Computed values

Calculations on an a-Al0.8Si0.2O0.36N0.83/InAlAs2 gate stack with r2SCAN with hybrid band edges (remark: a learned potential made the glass; this method failed its lab check) yield a conduction band offset (CBO, Al0.8Si0.2O0.36N0.83 relative to InAlAs2) of 1.685 eV.